Simulation summary

When RbCdIrCl₆ (space group P312) is calculated with r²SCAN (remark: doubtful), the harmonic average of the effective mass of holes over crystal directions is 2.986 m_e.
We ran PBEsol on SrMg₂Sb₂O₈ (space group R3̄) and found that its harmonic average of the effective mass of holes over crystal directions is 2.561 m_e, its G_VRH is 28.39 GPa, its modulus of elasticity (Hill average) is 73.96 GPa, its single-crystal elastic constant C11 is 146.8 GPa and its single-crystal elastic constant C12 is 70.50 GPa.
When cubic K₂GeF₆ is calculated with r²SCAN (remark: doubtful), the harmonic average of the effective mass of holes over crystal directions is 4.575 m_e.
When BeCuAuSiSe₄ (space group I4̄) is calculated with PBEsol+U, the harmonic average of the effective mass of holes over crystal directions is 0.172 m_e.
When CaMgSe2 (space group R-3m) is calculated with WC, the harmonic average of the effective mass of holes over crystal directions is 0.387 m_e.
When Mg₂AlNbO₆ (space group I4/m) is calculated with r²SCAN (remark: doubtful), the harmonic average of the effective mass of holes over crystal directions is 1.021 m_e.
We ran PBEsol on Mg₂AuGaSe₄ (space group I4̄2m) and found that its harmonic average of the effective mass of holes over crystal directions is 0.359 m_e, its G_VRH is 16.00 GPa, its modulus of elasticity (Hill average) is 43.82 GPa, its single-crystal elastic constant C11 is 70.01 GPa and its single-crystal elastic constant C12 is 52.90 GPa.
When LuTlSSe (space group P6̄m2) is calculated with r²SCAN+rVV10, the harmonic average of the effective mass of holes over crystal directions is 0.305 m_e.
When ZnTiIrGa (space group F4̄3m) is calculated with r²SCAN, the harmonic average of the effective mass of holes over crystal directions is 0.485 m_e.
When BaAl2SnO6 (space group R-3) is calculated with PBEsol, the harmonic average of the effective mass of holes over crystal directions is 1.723 m_e, the G_VRH is 53.91 GPa, the modulus of elasticity (Hill average) is 139.1 GPa, the single-crystal elastic constant C11 is 261.6 GPa, the single-crystal elastic constant C12 is 77.94 GPa and the single-crystal elastic constant C13 is 37.92 GPa.
When Li₃SeO₄F (space group P4̄3m) is calculated with PBEsol (remark: doubtful), the harmonic average of the effective mass of holes over crystal directions is 2.679 m_e.
We ran r²SCAN on GaAlB₃N₅ (space group R3m) and found that its harmonic average of the effective mass of holes over crystal directions is 0.942 m_e.
When RbK₂H₂F (space group I4/mmm) is calculated with LDA, the harmonic average of the effective mass of holes over crystal directions is 0.998 m_e.
When RbScPH (space group P6₃mc) is calculated with PBEsol, the harmonic average of the effective mass of holes over crystal directions is 1.922 m_e, the G_VRH is 12.42 GPa, the modulus of elasticity (Hill average) is 32.91 GPa, the single-crystal elastic constant C11 is 50.28 GPa and the single-crystal elastic constant C12 is 30.42 GPa.
We ran PBEsol on PbHg₃ZnS₅ (space group R3m) and found that its harmonic average of the effective mass of holes over crystal directions is 0.186 m_e.
We ran PBEsol+D3(BJ) on ordered CdS₀.₂Se₀.₈ (space group R3m) and found that its harmonic average of the effective mass of holes over crystal directions is 0.167 m_e.
When CuZnHgBTe₄ (space group I4̄) is calculated with r²SCAN, the harmonic average of the effective mass of holes over crystal directions is 0.169 m_e.
When Ca2Zn3STe4 (space group R3m) is calculated with r²SCAN, the harmonic average of the effective mass of holes over crystal directions is 0.388 m_e.
We ran vdW-DF-cx on Al₄SeS₃Cl₄ (space group P1) and found that its harmonic average of the effective mass of holes over crystal directions is 2.076 m_e.
When Na₃In₂GaO₆ (space group C2/m) is calculated with PBEsol (remark: doubtful), the harmonic average of the effective mass of holes over crystal directions is 1.625 m_e.
When RbMgAgTe₂ (space group I4̄m2) is calculated with r²SCAN (remark: doubtful: two programs disagree under PBEsol), the harmonic average of the effective mass of holes over crystal directions is 0.898 m_e.
When BeAg₂Br₄ (space group I4̄2m) is calculated with PBEsol, the harmonic average of the effective mass of holes over crystal directions is 0.844 m_e, the G_VRH is 4.89 GPa, the modulus of elasticity (Hill average) is 13.42 GPa, the single-crystal elastic constant C11 is 20.84 GPa, the single-crystal elastic constant C12 is 12.73 GPa and the single-crystal elastic constant C13 is 18.54 GPa.
When BaSrMnTeO6 (space group F-43m) is calculated with HSE12s (remark: not the ground state; doubtful), the harmonic average of the effective mass of holes over crystal directions is 0.684 m_e.
When In2SeCl4 (space group I4/mmm) is calculated with PBEsol, the harmonic average of the effective mass of holes over crystal directions is 0.377 m_e, the G_VRH is 6.09 GPa, the modulus of elasticity (Hill average) is 16.24 GPa, the single-crystal elastic constant C11 is 24.35 GPa and the single-crystal elastic constant C12 is 11.97 GPa.
When LiHg₂TlSe₂S₂ (space group C2) is calculated with PBEsol (remark: doubtful: the gap is so narrow that the bands may be inverted), the harmonic average of the effective mass of holes over crystal directions is 0.106 m_e.
We ran r²SCAN on BaHfF6 (space group R-3m) (remark: doubtful) and found that its harmonic average of the effective mass of holes over crystal directions is 3.254 m_e.
When Cd3InGa2P3Se3 (space group Cm) is calculated with r²SCAN, the harmonic average of the effective mass of holes over crystal directions is 0.206 m_e, the max. Γ phonon freq. (computed cell) is 346.6 cm^-1 and the energy of mixing ΔE_mix (reference states: CdInPSe and CdGaPSe, both in space group R3m) is -2.719 meV atom⁻¹.
When MgGeO3 (space group C2/m) is calculated with r²SCAN (remark: doubtful), the harmonic average of the effective mass of holes over crystal directions is 2.939 m_e.
When ordered Rb₀.₂₅K₀.₅Na₀.₂₅I (space group P2/m) is calculated with r²SCAN, the harmonic average of the effective mass of holes over crystal directions is 1.075 m_e.
We ran HLE16 on NaCd₂InSe₄ (space group I4̄2m) and found that its harmonic average of the effective mass of holes over crystal directions is 0.710 m_e.
We ran PBEsol on ordered MgSi₀.₅Ge₀.₅As₂ (space group I4̄) and found that its harmonic average of the effective mass of holes over crystal directions is 0.198 m_e, its G_VRH is 25.88 GPa, its modulus of elasticity (Hill average) is 67.78 GPa, its single-crystal elastic constant C11 is 92.15 GPa and its single-crystal elastic constant C12 is 44.38 GPa.
When RbLaO₂ (space group R3̄m) is calculated with LDA, the harmonic average of the effective mass of holes over crystal directions is 1.137 m_e.